Simulation summary

| compound | space group | system | functional | result | measured |
|---|---|---|---|---|---|
| Ba6Bi3N2 | #139 | - | MACE-MPA-0 (machine-learned potential) | enthalpy of formation -0.63 eV/atom | - |
| cobaltous chloride | #164 | - | M08-SO | net magnetic moment μ 1.00 μB/atom | - |
| LaMnAl6 | #123 | at the lattice parameters of SrMnAl6 | PBEsol | average DOS within approximately ±0.2 eV of the Fermi level 0.489 states/eV per atom; spin polarisation of the electronic states near the Fermi level -28.52 %; maximum local spin moment 2.349 Bohr magnetons; E_MCA (positive: easy axis, negative: easy plane) -0.037 meV/atom; magnetocrystalline anisotropy energy per unit volume (positive values favor an easy axis) -0.308 MJ/m³; atomic orbital magnetic moment (most magnetic element) 0.027 Bohr magnetons | - |
| Fe2Co5Ni | I4/mmm | - | PBEsol | enthalpy of formation 0.00 eV/atom | - |
| body-centered cubic metallic silver | - | under an applied pressure of 2.5 GPa | HSE06 | calculated electronic band gap 0.00 eV | Ag (phase not stated) at ambient pressure: band gap = 0 eV (a metal, no gap) |
| NaLiNb2Te4 | #164 | at the lattice parameters of NaLiNb2Se4 | DD-r2SCANH | calculated Eg (direct) 1.623 eV | - |
| Ca2PbBr6 | P-31m | - | vdW-DF3-opt2 | elastic constant C33 19.08 GPa; elastic constant C44 5.89 GPa; isotropic Poisson ratio (VRH) 0.282 | - |
| TlInCl6 | #5 | - | LDA | calculated electronic band gap 2.37 eV | - |